Calculated properties

Compound, Case, Functional, Remark, Defect level (+1/-1) above EV of a-InGaZn4O7 [eV]
interstitial fluorine near the interface between amorphous HfO2 and the underlying amorphous InGaZn4O7, "1.9 Å into the amorphous HfO2 from interface 1, bonded to 3 Hf at charge +1, bonded to 4 Hf at charge -1", r2SCAN, one site in one model; the glass itself may hold the carrier; includes a wider rearrangement of the stack; involves a charge at which the stack's own anions bond to each other; the defect moves or rebonds away from this site; the same calculation in HSE06 missed its lab check, 0.41